Simulation summary

- amorphous SiO$_2$ surface bearing 4.1 OH per square nanometer, etch step (*O)Si(OH)3 + HCOOH(g) → *OH + Si(OCHO)(OH)3(g) (HCOOH breaking the last Si-O back bond; once the site has reacted with 2 H2O), four-coordinate Si site, Si-O = 1.61/1.61/1.63/1.65 Å in the initial state, 1.63 Å bond dissociates, 1.45 nm² periodic cell: HSE06-D3(BJ)//r2SCAN+rVV10 with a CCSD(T) cluster correction (remark: r2SCAN+rVV10 missed its lab check on barriers; a higher saddle may lie on the way; one patch of a glass that a learned potential made; one site of one small amorphous model; the surface is metastable, as it has a lower form) energy barrier from the adsorbed reactants to the transition state 1.91 eV, TS energy relative to isolated reactants 0.98 eV, reverse activation energy relative to the adsorbed products 1.40 eV, ΔE$_{overall}$ (maximum of later-state minus earlier-state energy, incl. desorption) 1.91 eV